First-principles data

PBEsol run on Sr2Mg2AgAu3Zn2 (C2) finished: mean distance from Ag to its 5 nearest neighbours = 2.808 Å, mean distance from Au to its 5 nearest neighbours = 2.780 Å